DFT results

At the HSE06 ΔSCF on r2SCAN+rVV10 geometries level, a surface Si atom (bonded to 3 Si, and to F of the adsorbate; level with the adsorbate-free surface's top heavy atom) beside reacted NF3 (split into F2HN (with H from the slab, with no bond to the surface) and F (on Si)) on Si(110):H with a single H on every topmost Si atom (adsorbate coverage of 0.80 per nm²) (remark: other products may be lower) shows a core-level Si 2p3/2 binding energy (from the vacuum level of the adsorbate-free surface, calibrated to one measured line) of 105.21 eV and a core-level Si 2p3/2 binding-energy shift (relative to the substrate's own line) of 1.25 eV.
At the HSE06 ΔSCF on r2SCAN+rVV10 geometries level, a surface Si atom (bonded to 3 N; 0.2 Å below the adsorbate-free surface's top heavy atom; Si-N 1.64 to 1.68 Å) beside reacted SiCl4 (split into Cl2Si (on N) and 2 × Cl (on Si)) on pristine (10-10) facet of β-phase Si3N4 (adsorbate coverage of 0.76 per nm²) (remark: its lab check passed, but had no case like this; other products may be lower) shows a core-level Si 2p3/2 binding energy (from the vacuum level of the adsorbate-free surface, calibrated to one measured line) of 108.25 eV and a core-level Si 2p3/2 binding-energy shift (relative to the substrate's own line) of 0.81 eV.